r²SCAN+rVV10 run on trigonal Br4I2Sn3 (space group P-3m1, No. 164), -1% isotropic strain within the (0001) plane finished: cell length a = 4.341 Å, cell parameter along the c axis = 19.80 Å, density ρ = 4.777 g/cm^3, mean distance to the closest neighbouring atom = 3.034 Å, shortest Br nearest-neighbour distance = 2.990 Å, maximum distance from Br to its first-shell neighbors = 2.999 Å
r²SCAN run on Sc6PtSe2 (space group P-62m), on the lattice of Sc6PtTe2 finished: mean distance to the closest neighbouring atom = 2.889 Å, average Se-site bond length (9 nearest neighbors) = 3.027 Å
PBEsol+SOC run on orthorhombic ordered TiBr2.5Cl0.5 (space group Amm2, No. 38), lattice parameters set to Zr2Br5Cl values finished: net magnetization = 0.12 μ_B/atom
HSE06 run on Hf2FeN (space group R-3m) finished: calculated E_gap = 0.00 eV
r²SCAN+rVV10 run on rhombohedral Al4PtRu3 (space group R-3m, No. 166) (remark: doubtful: it includes the strain energy of another functional's geometry) finished: E_form = -0.90 eV/atom
LDA run on cubic CoTa (space group Pm-3m, No. 221), -2% isotropic strain within the (001) plane (remark: not the ground state) finished: near-Fermi-level density of states (DOS, window half-width ≈ 0.2 eV) = 1.474 states/eV per atom, ⟨vF⟩ = 3.583 10⁵ m/s, maximum site-projected spin moment = 0.000 Bohr magnetons
MGGAC run on hexagonal Al3C2NTi6 (space group P6_322, No. 182), -0.75% isotropic strain within the (0001) plane finished: near-Fermi-level density of states (DOS, window half-width ≈ 0.4 eV) = 0.389 states/eV per atom
r²SCAN+D3(BJ) run on triclinic CH8N4O4Te (space group P-1, No. 2), -1% isotropic strain within the (100) plane finished: mh* (harmonic average over directions) = 2.627 m₀, strain energy per atom = 0.090 meV atom⁻¹, average in-plane normal stress (+ tensile, − compressive) = -0.233 GPa
r²SCAN run on monoclinic RhRu5 (space group C2/m, No. 12), -2.4% isotropic strain within the (001) plane finished: cell length a = 9.508 Å, length of lattice vector b = 2.637 Å, cell parameter along the c axis = 12.91 Å, density ρ = 12.83 g/cm^3, mean distance to the closest neighbouring atom = 2.572 Å, shortest Rh nearest-neighbour distance = 2.561 Å
r²SCAN run on tetragonal ordered PbZr0.5Ti0.5N2 (space group P4mm, No. 99) (remark: doubtful) finished: CBM effective mass = 0.39 m₀
HSE06 run on tetragonal Ag2FeS4Tl (space group I-4, No. 82) finished: maximum site-projected spin moment = 3.853 Bohr magnetons
r²SCAN+D3(BJ) run on ZrTaNbMoS8 (space group Pmm2) (remark: doubtful) finished: net magnetization = 0.08 μ_B/atom
PET-OMat-S (machine-learned potential) run on KHf2Cl6 (space group P-31m) finished: E_form = -1.74 eV/atom
LDA run on TiFe4In (space group F-43m), +1.6% biaxial strain in the (111) plane (remark: doubtful) finished: net magnetization = 0.93 μ_B/atom
PBEsol run on hexagonal NScZr2 (space group P6_3/mmc, No. 194) finished: cell length a = 3.244 Å, cell parameter along the c axis = 15.68 Å, density ρ = 5.610 g/cm^3, mean distance to the closest neighbouring atom = 2.506 Å
optB88-vdW run on Pb3O4 (space group Pbam), +1% uniaxial strain along [100], other dimensions held finished: calculated Eg^dir = 1.417 eV
PET-OMAD-S (machine-learned potential) run on trigonal Al6As3In2N5 (space group P3m1, No. 156) finished: mean atomic volume = 15.4 Å^3/atom
r²SCAN run on Ba2GaSe (space group Cmcm) finished: maximum distance from Ba to its first-shell neighbors = 3.513 Å
PET-OMAD-S+D3(BJ) (machine-learned potential) run on trigonal Al6SSe5 (space group P3m1, No. 156) finished: min. optical phonon freq. at Γ (imag. as negative) = 22.28 cm⁻¹
WC run on tetragonal HfLi4S4 (space group I-42m, No. 121) finished: mean atomic volume = 21.6 Å^3/atom
PBEsol run on La3Fe2O7 (space group I4/mmm) (remark: doubtful) finished: E_form = -2.63 eV/atom
MEAM (force field) run on Pt7Ni5 (space group Pmm2) finished: min. optical phonon freq. at Γ (imag. as negative) = 72.47 cm⁻¹
PET-OMat-S (machine-learned potential) run on ordered W0.5Mo0.5S1.5Se0.5, 2D sheet, uniaxial strain εyy = +2%, y in-plane and ⊥ shortest lattice vector finished: strain energy per atom = 4.119 meV atom⁻¹, σ2D (uniaxial, tensile positive) = 2.191 N/m
rVV10 run on IAtCl2 (space group P-1), at 1.5 GPa finished: mean atomic volume = 32.1 Å^3/atom